Relaxed structures from a DFT study of interstitial H at the P core of the Lomer edge dislocation in GaP (F-43m)

They can include metastable forms and reference structures, such as a clean host or a free molecule. Learned potentials proposed many of the starting structures, and made any amorphous part.

The defect in the dipole's cell (Ga280HP280, charge +1), relaxed in r2SCAN:
561
Lattice="19.1433 -19.3605 -1.9294 19.1434 19.3605 1.9258 0 0 15.4207" pbc="T T T"
Ga 19.307 -16.978 -0.452
P 17.368 -15.854 -0.006
P 21.3 -15.831 -0.049
Ga 19.661 -11.754 -0.011
Ga 23.498 -11.791 -0.005
Ga 15.91 -11.663 0.004
Ga 12.147 -11.506 0.001
P 25.496 -10.452 -0.004
P 21.597 -10.38 -0.007
P 10.208 -10.255 0
P 14.077 -10.259 0
P 17.82 -10.331 -0.004
Ga 8.295 -6.414 -0.001
Ga 12.118 -6.411 -0.001
Ga 15.87 -6.306 -0.002
Ga 19.591 -6.217 -0.004
Ga 23.447 -6.205 -0.004
Ga 27.373 -6.129 -0.002
Ga 31.312 -6.138 0.001
P 10.206 -5.158 -0.002
P 6.459 -5.022 -0.002
P 13.953 -5.022 -0.001
P 17.656 -4.838 -0.003
P 21.467 -4.825 -0.003
P 25.353 -4.77 -0.003
P 33.338 -4.784 0.003
P 29.345 -4.662 0
Ga 9.002 -1.19 -0.004
Ga 11.422 -1.19 -0.002
Ga 5.346 -0.795 -0.009
Ga 15.092 -0.791 -0.002
Ga 1.515 -0.718 -0.017
Ga 18.946 -0.714 -0.002
Ga 22.83 -0.669 -0.002
Ga 35.832 -0.683 0.021
Ga 26.779 -0.576 -0.001
Ga 31.897 -0.588 0.001
H 18.409 -17.972 1.121
Ga 17.606 -14.492 1.939
Ga 21.401 -14.519 1.947
P 23.415 -13.195 1.922
P 19.548 -13.121 1.921
P 15.842 -13.001 1.926
Ga 10.207 -8.963 1.927
Ga 14.067 -8.964 1.927
Ga 17.823 -8.99 1.925
Ga 21.597 -8.99 1.923
Ga 25.483 -9.021 1.924
P 8.272 -7.703 1.927
P 12.14 -7.702 1.926
P 15.946 -7.622 1.925
P 19.689 -7.586 1.924
P 23.53 -7.61 1.923
P 27.416 -7.565 1.925
Ga 10.205 -3.879 1.926
Ga 6.578 -3.715 1.925
Ga 13.836 -3.714 1.926
Ga 17.463 -3.481 1.925
Ga 21.282 -3.45 1.924
Ga 25.217 -3.373 1.925
Ga 33.452 -3.397 1.932
Ga 29.332 -3.233 1.928
P 8.449 -2.425 1.924
P 11.961 -2.427 1.927
P 4.918 -2.124 1.921
P 15.495 -2.127 1.925
P 19.283 -2.064 1.925
P 35.536 -2.06 1.942
P 23.142 -2.032 1.925
P 27.147 -1.929 1.927
P 31.536 -1.939 1.929
Ga 7.879 1.831 1.923
Ga 12.563 1.828 1.926
Ga 3.936 2.002 1.901
Ga 16.532 2.011 1.926
Ga 20.391 2.058 1.926
Ga 24.178 2.119 1.927
Ga 34.524 2.086 1.924
Ga 27.705 2.578 1.926
Ga 31.009 2.57 1.93
P 10.21 2.983 1.925
P 6.009 3.335 1.919
P 14.428 3.329 1.927
P 18.376 3.439 1.927
P 22.196 3.491 1.927
P 25.761 3.771 1.926
P 32.963 3.762 1.934
P 29.362 4.119 1.927
Ga 8.27 7.415 1.925
Ga 12.146 7.41 1.928
Ga 16.066 7.551 1.929
Ga 19.904 7.585 1.928
Ga 23.651 7.689 1.927
Ga 27.413 7.854 1.927
P 10.207 8.878 1.928
P 14.066 8.898 1.93
P 17.966 8.968 1.93
P 21.739 9.023 1.928
P 25.481 9.1 1.926
Ga 23.688 13.05 1.926
Ga 16.105 13.142 1.932
Ga 19.968 13.133 1.929
P 18.088 14.527 1.93
P 21.899 14.521 1.926
P 18.666 -18.856 2.208
P 21.179 -15.926 3.849
P 21.595 -10.382 3.85
Ga 5.321 -0.789 3.848
Ga 1.495 -0.725 3.818
P 3.512 0.684 3.838
P 20.267 17.3 3.832
P 17.356 -15.869 3.853
Ga 19.658 -11.757 3.858
Ga 23.496 -11.796 3.853
Ga 15.909 -11.668 3.854
Ga 12.146 -11.506 3.855
P 25.493 -10.454 3.85
P 10.208 -10.255 3.854
P 14.078 -10.261 3.852
P 17.818 -10.332 3.852
Ga 8.294 -6.413 3.854
Ga 12.117 -6.411 3.853
Ga 15.869 -6.306 3.853
Ga 19.59 -6.217 3.852
Ga 23.446 -6.205 3.851
Ga 27.372 -6.129 3.853
Ga 31.309 -6.14 3.857
P 10.204 -5.158 3.853
P 6.457 -5.022 3.853
P 13.953 -5.022 3.853
P 17.655 -4.838 3.852
P 21.466 -4.825 3.852
P 25.351 -4.77 3.853
P 33.333 -4.787 3.863
P 29.343 -4.662 3.856
Ga 8.993 -1.188 3.852
Ga 11.416 -1.187 3.853
Ga 15.09 -0.791 3.853
Ga 35.738 -0.801 3.939
Ga 18.945 -0.713 3.853
Ga 22.828 -0.669 3.853
Ga 26.777 -0.576 3.854
Ga 31.888 -0.59 3.859
P 7.421 0.518 3.85
P 12.989 0.514 3.854
P 16.895 0.666 3.854
P 20.77 0.713 3.854
P 24.656 0.785 3.854
P 34.026 0.77 3.865
P 28.226 1.295 3.855
P 30.465 1.292 3.857
Ga 10.209 4.448 3.854
Ga 6.158 4.715 3.854
Ga 14.265 4.711 3.855
Ga 18.163 4.805 3.855
Ga 21.977 4.851 3.854
Ga 25.66 5.093 3.854
Ga 33.045 5.091 3.86
Ga 29.353 5.367 3.855
P 8.248 5.969 3.853
P 12.167 5.966 3.855
P 16.153 6.156 3.856
P 20.017 6.219 3.855
P 23.723 6.365 3.854
P 27.42 6.571 3.853
P 31.288 6.57 3.854
Ga 10.203 10.321 3.856
Ga 14.07 10.328 3.858
Ga 17.96 10.356 3.857
Ga 21.736 10.361 3.855
Ga 25.49 10.393 3.854
P 16.026 11.742 3.859
P 23.609 11.736 3.854
P 12.135 11.789 3.858
P 19.867 11.767 3.857
Ga 18.265 15.894 3.857
Ga 22.096 15.878 3.851
Ga 19.155 -17.289 3.963
P 18.784 -18.663 5.841
Ga 17.582 -14.498 5.783
Ga 21.398 -14.545 5.777
P 23.407 -13.2 5.774
P 19.543 -13.136 5.777
P 15.833 -12.993 5.782
Ga 10.206 -8.963 5.782
Ga 14.067 -8.965 5.78
Ga 17.821 -8.99 5.78
Ga 21.597 -8.99 5.778
Ga 25.482 -9.022 5.778
P 8.272 -7.703 5.781
P 12.14 -7.703 5.78
P 15.944 -7.622 5.78
P 19.688 -7.587 5.778
P 23.529 -7.61 5.778
P 27.415 -7.565 5.78
Ga 10.204 -3.879 5.78
Ga 6.574 -3.712 5.779
Ga 13.835 -3.713 5.78
Ga 17.462 -3.48 5.78
Ga 21.282 -3.45 5.779
Ga 25.216 -3.372 5.78
Ga 33.431 -3.418 5.811
Ga 29.332 -3.231 5.785
P 8.447 -2.424 5.78
P 11.959 -2.427 5.78
P 4.912 -2.122 5.778
P 15.494 -2.127 5.78
P 19.282 -2.063 5.78
P 23.141 -2.031 5.78
P 27.146 -1.928 5.782
P 31.532 -1.94 5.79
Ga 7.863 1.831 5.78
Ga 12.559 1.829 5.781
Ga 3.89 2.015 5.783
Ga 16.53 2.011 5.781
Ga 20.389 2.058 5.782
Ga 24.174 2.118 5.782
Ga 34.516 2.111 5.79
Ga 27.698 2.576 5.783
Ga 30.996 2.572 5.785
P 10.205 2.982 5.78
P 5.988 3.329 5.778
P 14.426 3.329 5.782
P 18.374 3.439 5.782
P 22.193 3.491 5.782
P 25.756 3.771 5.782
P 32.941 3.768 5.786
P 29.35 4.12 5.783
Ga 8.268 7.415 5.781
Ga 12.145 7.411 5.783
Ga 16.065 7.551 5.784
Ga 19.903 7.585 5.783
Ga 23.651 7.689 5.782
Ga 27.412 7.854 5.781
P 10.205 8.878 5.783
P 14.065 8.899 5.785
P 17.965 8.969 5.785
P 21.738 9.022 5.782
P 25.481 9.1 5.781
Ga 16.101 13.142 5.788
Ga 19.966 13.134 5.784
Ga 23.685 13.053 5.78
P 18.085 14.527 5.787
P 21.896 14.525 5.78
P 35.503 -2.109 5.858
Ga 19.176 -17.29 7.734
P 17.367 -15.865 7.708
P 21.191 -15.916 7.702
Ga 19.656 -11.762 7.703
Ga 23.495 -11.797 7.699
Ga 15.906 -11.663 7.708
Ga 12.144 -11.504 7.71
P 25.493 -10.454 7.703
P 21.593 -10.384 7.703
P 10.206 -10.254 7.709
P 14.075 -10.258 7.708
P 17.819 -10.333 7.706
Ga 8.294 -6.413 7.708
Ga 12.118 -6.412 7.707
Ga 15.869 -6.305 7.707
Ga 19.589 -6.216 7.705
Ga 23.446 -6.204 7.705
Ga 27.373 -6.127 7.708
Ga 31.306 -6.145 7.72
P 10.205 -5.158 7.708
P 6.457 -5.021 7.706
P 13.952 -5.021 7.707
P 17.655 -4.838 7.707
P 21.466 -4.824 7.706
P 25.352 -4.77 7.707
P 33.327 -4.799 7.734
P 29.344 -4.662 7.712
Ga 8.998 -1.188 7.708
Ga 11.418 -1.189 7.708
Ga 5.33 -0.79 7.707
Ga 15.09 -0.791 7.708
Ga 1.477 -0.716 7.715
Ga 18.945 -0.714 7.708
Ga 22.828 -0.669 7.709
Ga 35.849 -0.684 7.743
Ga 26.777 -0.576 7.71
Ga 31.905 -0.583 7.714
P 7.426 0.517 7.707
P 12.989 0.514 7.708
P 3.521 0.667 7.706
P 16.895 0.666 7.709
P 20.77 0.713 7.709
P 24.656 0.785 7.71
P 34.038 0.782 7.716
P 28.227 1.293 7.71
P 30.467 1.292 7.712
Ga 10.207 4.449 7.708
Ga 6.152 4.716 7.706
Ga 14.264 4.711 7.71
Ga 18.163 4.805 7.71
Ga 21.975 4.851 7.71
Ga 25.658 5.093 7.71
Ga 33.04 5.094 7.712
Ga 29.349 5.368 7.71
P 8.246 5.968 7.707
P 12.166 5.966 7.71
P 16.152 6.156 7.711
P 20.016 6.219 7.71
P 23.721 6.365 7.709
P 27.417 6.572 7.709
P 31.283 6.572 7.709
Ga 10.202 10.321 7.711
Ga 14.07 10.328 7.713
Ga 17.96 10.357 7.712
Ga 21.735 10.361 7.71
Ga 25.489 10.393 7.708
P 16.025 11.741 7.715
P 23.609 11.737 7.707
P 12.135 11.788 7.715
P 19.868 11.768 7.712
Ga 18.267 15.89 7.72
Ga 22.089 15.881 7.707
P 20.263 17.308 7.7
P 18.794 -18.655 9.638
Ga 17.584 -14.495 9.627
Ga 21.408 -14.533 9.615
P 23.415 -13.192 9.626
P 19.546 -13.133 9.629
P 15.834 -12.99 9.636
Ga 10.207 -8.963 9.637
Ga 14.066 -8.963 9.635
Ga 17.821 -8.988 9.631
Ga 21.597 -8.989 9.628
Ga 25.486 -9.017 9.628
P 8.272 -7.703 9.636
P 12.139 -7.702 9.636
P 15.944 -7.621 9.634
P 19.688 -7.586 9.632
P 23.53 -7.608 9.632
P 27.418 -7.563 9.634
Ga 10.207 -3.88 9.636
Ga 6.58 -3.716 9.635
Ga 13.837 -3.714 9.636
Ga 17.464 -3.481 9.635
Ga 21.283 -3.45 9.635
Ga 25.218 -3.372 9.635
Ga 29.338 -3.229 9.639
P 8.451 -2.426 9.635
P 11.963 -2.428 9.636
P 4.92 -2.127 9.634
P 15.495 -2.128 9.636
P 19.283 -2.064 9.636
P 23.143 -2.032 9.636
P 27.149 -1.928 9.637
P 31.544 -1.934 9.642
Ga 7.867 1.833 9.634
Ga 12.56 1.829 9.636
Ga 3.894 2.017 9.632
Ga 16.531 2.012 9.636
Ga 20.389 2.058 9.637
Ga 24.174 2.118 9.637
Ga 34.527 2.121 9.64
Ga 27.7 2.575 9.638
Ga 31 2.574 9.638
P 10.207 2.983 9.635
P 5.993 3.331 9.632
P 14.426 3.329 9.637
P 18.375 3.439 9.637
P 22.193 3.491 9.637
P 25.757 3.771 9.637
P 32.943 3.771 9.639
P 29.351 4.12 9.637
Ga 8.268 7.415 9.634
Ga 12.145 7.411 9.638
Ga 16.066 7.551 9.639
Ga 19.903 7.586 9.638
Ga 23.65 7.69 9.637
Ga 27.411 7.855 9.636
P 10.206 8.878 9.638
P 14.065 8.899 9.64
P 17.965 8.969 9.64
P 21.738 9.023 9.638
P 25.48 9.101 9.636
Ga 16.104 13.141 9.645
Ga 19.968 13.131 9.642
Ga 23.686 13.052 9.633
P 18.09 14.523 9.648
P 21.897 14.523 9.634
Ga 33.466 -3.384 9.65
P 35.552 -2.046 9.662
Ga 19.192 -17.279 11.516
P 21.207 -15.904 11.542
Ga 19.658 -11.753 11.548
Ga 23.508 -11.778 11.54
P 17.372 -15.865 11.556
Ga 15.907 -11.659 11.557
Ga 12.146 -11.506 11.567
P 21.597 -10.379 11.555
P 25.503 -10.445 11.554
P 10.208 -10.254 11.566
P 14.074 -10.256 11.564
P 17.819 -10.328 11.56
Ga 8.296 -6.415 11.564
Ga 12.119 -6.412 11.564
Ga 15.87 -6.306 11.562
Ga 19.591 -6.217 11.561
Ga 23.448 -6.205 11.56
Ga 27.374 -6.128 11.563
Ga 31.316 -6.134 11.57
P 10.207 -5.159 11.564
P 6.46 -5.024 11.562
P 13.954 -5.022 11.563
P 17.656 -4.838 11.562
P 21.468 -4.825 11.562
P 25.353 -4.77 11.563
P 33.344 -4.779 11.576
P 29.347 -4.661 11.566
Ga 9 -1.189 11.562
Ga 11.421 -1.189 11.563
Ga 5.334 -0.79 11.56
Ga 15.092 -0.791 11.563
Ga 1.481 -0.716 11.56
Ga 18.946 -0.714 11.563
Ga 22.829 -0.669 11.564
Ga 35.865 -0.673 11.581
Ga 26.779 -0.575 11.564
Ga 31.912 -0.579 11.567
P 7.43 0.517 11.561
P 12.99 0.514 11.563
P 3.526 0.667 11.557
P 16.896 0.666 11.564
P 20.771 0.713 11.564
P 24.657 0.785 11.565
P 34.045 0.784 11.566
P 28.23 1.293 11.565
P 30.47 1.293 11.566
Ga 10.21 4.449 11.562
Ga 6.158 4.719 11.556
Ga 14.266 4.711 11.565
Ga 18.164 4.805 11.565
Ga 21.976 4.851 11.565
Ga 25.659 5.093 11.565
Ga 33.041 5.096 11.564
Ga 29.35 5.368 11.565
P 8.25 5.97 11.561
P 12.168 5.966 11.565
P 16.153 6.156 11.566
P 20.016 6.219 11.566
P 23.722 6.366 11.565
P 27.418 6.572 11.564
P 31.283 6.573 11.564
Ga 10.203 10.32 11.568
Ga 14.072 10.328 11.569
Ga 17.961 10.356 11.569
Ga 21.737 10.361 11.566
Ga 25.49 10.394 11.563
P 16.028 11.741 11.572
P 23.61 11.737 11.562
P 12.135 11.785 11.575
P 19.869 11.766 11.569
Ga 18.275 15.901 11.572
Ga 22.099 15.873 11.564
P 20.277 17.29 11.563
P 18.819 -18.658 13.447
Ga 21.449 -14.478 13.422
Ga 17.582 -14.471 13.459
P 23.445 -13.166 13.469
P 19.554 -13.123 13.478
P 15.828 -12.982 13.491
Ga 10.207 -8.963 13.493
Ga 14.068 -8.964 13.493
Ga 17.822 -8.989 13.488
Ga 21.599 -8.989 13.485
Ga 25.484 -9.02 13.488
P 8.273 -7.704 13.492
P 12.141 -7.702 13.492
P 15.945 -7.621 13.491
P 19.689 -7.587 13.489
P 23.531 -7.609 13.488
P 27.417 -7.564 13.491
Ga 10.208 -3.88 13.491
Ga 6.582 -3.718 13.489
Ga 13.838 -3.715 13.491
Ga 17.464 -3.481 13.49
Ga 21.283 -3.45 13.49
Ga 25.219 -3.372 13.491
Ga 33.469 -3.382 13.502
Ga 29.338 -3.23 13.493
P 8.452 -2.426 13.489
P 11.964 -2.428 13.491
P 4.923 -2.128 13.487
P 15.496 -2.128 13.491
P 19.284 -2.064 13.491
P 23.143 -2.032 13.491
P 35.561 -2.039 13.508
P 27.149 -1.928 13.492
P 31.544 -1.934 13.493
Ga 7.873 1.833 13.487
Ga 12.562 1.829 13.491
Ga 3.907 2.021 13.473
Ga 16.532 2.011 13.492
Ga 20.39 2.058 13.492
Ga 24.176 2.118 13.492
Ga 34.529 2.122 13.485
Ga 27.702 2.575 13.493
Ga 31.002 2.574 13.491
P 10.21 2.983 13.49
P 6.001 3.334 13.483
P 14.428 3.329 13.492
P 18.376 3.439 13.493
P 22.195 3.491 13.492
P 25.759 3.771 13.492
P 32.946 3.772 13.493
P 29.354 4.121 13.492
Ga 8.272 7.416 13.488
Ga 12.147 7.41 13.493
Ga 16.067 7.55 13.494
Ga 19.905 7.585 13.494
Ga 23.652 7.689 13.492
Ga 27.412 7.855 13.492
P 10.208 8.877 13.494
P 14.067 8.898 13.496
P 17.967 8.968 13.496
P 21.739 9.022 13.493
P 25.481 9.101 13.491
Ga 23.69 13.048 13.491
Ga 16.108 13.145 13.499
Ga 19.968 13.134 13.496
P 18.09 14.529 13.499
P 21.902 14.518 13.492
P 7.435 0.519 15.416
P 12.991 0.514 15.418
P 3.541 0.67 15.401
P 16.896 0.666 15.419
P 20.771 0.713 15.419
P 24.658 0.785 15.42
P 34.034 0.785 15.412
P 28.232 1.294 15.421
P 30.472 1.295 15.421
Ga 10.213 4.449 15.418
Ga 6.168 4.718 15.408
Ga 14.267 4.711 15.42
Ga 18.164 4.805 15.421
Ga 21.977 4.851 15.42
Ga 25.66 5.093 15.419
Ga 33.043 5.088 15.422
Ga 29.352 5.367 15.42
P 8.255 5.971 15.417
P 12.17 5.966 15.421
P 16.154 6.156 15.422
P 20.017 6.219 15.421
P 23.723 6.365 15.42
P 27.42 6.572 15.42
P 31.288 6.57 15.421
Ga 10.204 10.321 15.421
Ga 14.072 10.328 15.423
Ga 17.961 10.356 15.423
Ga 21.737 10.361 15.421
Ga 25.491 10.393 15.42
P 16.027 11.741 15.425
P 23.611 11.735 15.419
P 12.137 11.789 15.424
P 19.869 11.767 15.423
Ga 18.277 15.901 15.426
Ga 22.101 15.874 15.417
P 20.279 17.295 15.414
